* tetragonal MnFeRh4Al2 (P4/mmm, #123), Mn-site Mg, 1 in 4: r2SCAN substitution energy -0.06 eV
* C15 LuRh2 (Fd-3m, #227), Rh-site Pt, 1 in 16: r2SCAN+rVV10 substitution energy -0.61 eV
* cubic MgAg2In (Fm-3m, #225), Ag-site Pt, 1 in 16: OFR2 (remark: doubtful: it includes the strain energy of another functional's geometry) substitution energy -1.33 eV
* Co2Al5 (P63/mmc), Pb substituting for Co (12-fold site), 1 in 8: OFR2 (remark: doubtful: it includes the strain energy of another functional's geometry) substitution energy 5.23 eV
* monoclinic Ga2Al2NP3 (Pm, #6), Al-site Sn (site 1 of 4), 1 in 8: PET-OMAD-S+D3(BJ) (machine-learned potential) substitution energy 1.08 eV
* LiLa2FeO6 (R-3), Ir substituting for Fe, 1 in 4: PBEsol (remark: not the ground state) substitution energy 1.96 eV
* tetragonal PdNiGe (P4/nmm, #129), Ge-site Ag, 1 in 8: PBEsol substitution energy 2.20 eV
* Pd2Si (P31m), Co substituting for Pd (4-fold site), 1 in 18: PET-OMat-S (machine-learned potential) substitution energy 0.54 eV
* tetragonal barium manganese arsenide (I4/mmm, #139), Ba-site Y, 1 in 5: PET-OMat-S (machine-learned potential) substitution energy 0.46 eV
* orthorhombic LaYPt2 (Amm2, #38), La-site Zr, 1 in 6: HSE06 substitution energy 0.42 eV
* tetragonal Y2ZrInC (P4/mmm, #123), In-site Zn, 1 in 6: PBEsol substitution energy 1.34 eV
* rhombohedral HfZr3O (R-3m, #166), O-site Cl, 1 in 7: PBEsol substitution energy 4.36 eV